Simulation summary

OsSi (osmium monosilicide) in Pm-3m, cubic, free-standing [100] NW (diameter 0.47 nm), 4 atoms per repeat, as Os2Si2
functional: RPBE on rescaled r²SCAN geometries
remark: not checked against measurements; run without spin, though it may be magnetic
E − E_bulk per atom at 0 K: 1.716 eV atom⁻¹
effective surface energy γ_eff at 0 K (excess energy per nominal area): 2.49 J/m2

Cu-Al compound Cu2Al3 in P-3m1, trigonal, unsupported (11-20) film with a thickness of 0.41 nm, made, 2 atomic layers
functional: r2SCAN
remark: not checked against measurements
E − E_bulk per atom at 0 K: 0.500 eV atom⁻¹
effective surface energy γ_eff at 0 K (excess energy per nominal area): 1.13 J/m2

OsAl in Pm-3m, free-standing 2.33 nm thick (110) film, 11 atomic layers
functional: r2SCAN
remark: not checked against measurements
E − E_bulk per atom at 0 K: 0.191 eV atom⁻¹
effective surface energy γ_eff at 0 K (excess energy per nominal area): 2.64 J/m2